- Na2Sc2TiS6 (C2/m, monoclinic): r2SCAN Sc quadrupolar coupling constant CQ (absolute value) 2.24 MHz, highest nuclear quadrupole resonance frequency of scandium 0.479 MHz, zz component of the Ti electric-field-gradient tensor in its principal axis system -0.88 ×10²¹ V/m², EFG asymmetry parameter η at the Ti site 0.55, Ti quadrupolar coupling constant CQ (absolute value) 5.24 MHz, highest nuclear quadrupole resonance frequency of titanium 1.09 MHz
- U2TaS6 (P21/c, monoclinic): r2SCAN effective mass of electrons 3.80 m_e
- Co8MnS8 (Fm-3m, cubic): r2SCAN average spin moment ms per Co site including the moments it induces 0.96 μB, average spin moment ms per Mn site including the moments it induces 3.66 μB
- Na3TmBi2Se6 (C2/m, monoclinic): r2SCAN+rVV10 effective mass of electrons 0.47 m_e
- Sr3Ni2Zn9 (Immm, orthorhombic): r2SCAN width of the energy range where the principal components of Re ε differ in sign 0.00 eV, average interband contribution to Im(ε) in the 800–2500 nm range 40
- Sc2Pd4Au3 (C2/m, monoclinic): r2SCAN average volume per atom 16.6 Å³/atom
- beta1-K2ThF6: r2SCAN electron density-of-states effective mass 4.6 m_e, NC (300 K) 2.5e+20 per cm³, energy separation to the next conduction band 0.40 eV, effective mass of a hole (m*h) 8.4 m_e, hole DOS mass mdh 19 m_e, Nv at 300 K 2.2e+21 per cm³
- Y2PtCu3Ga4 (P-4m2, tetragonal): r2SCAN σ_abs/V for a small spherical nanoparticle in water at λ = 400–700 nm 25 μm²/μm³, σ_abs/V for a small spherical nanoparticle in water at λ = 700–1350 nm 4.5 μm²/μm³
- La2Pd4Ga3Sb (P-4m2, tetragonal), 121Sb Mössbauer effect: r2SCAN Sb isomer shift relative to InSb 1.10 mm/s, Mössbauer quadrupole coupling of antimony 6.72 mm/s, zz component of the Sb electric-field-gradient tensor in its principal axis system -15.3 ×10²¹ V/m², EFG asymmetry parameter η at the Sb site 0.00
- La2Zn2O5 (Pnma, orthorhombic): r2SCAN shifted to the HSE06 gap static index of refraction (electronic only) 2.02, electronic contribution to the dielectric constant 4.07, refractive index n (λ = 589 nm) 2.06, optical anisotropy Δn in the long-wavelength limit 0.033, double refraction for 589 nm light 0.035, Abbe number Vd 36
- Sr2Pb2Cu2RuO8Cl (P4/mmm, tetragonal): r2SCAN+U average volume per atom 14.4 Å³/atom
- LaNiPt2 (R-3m, rhombohedral): r2SCAN average volume per atom 18.0 Å³/atom